Computed values

an O vacancy near the interface of amorphous Al2O3 on bixbyite In2O3(001), 2.5 Å into the bixbyite In2O3 from interface 2, at a site bonded to 4 In by HISS (remark: one site in one model; the same calculation in HSE06 missed its lab check) → ε(+2/+1) − E_VBM of bixbyite In2O3 3.42 eV, ε(+1/0) − E_VBM of bixbyite In2O3 3.45 eV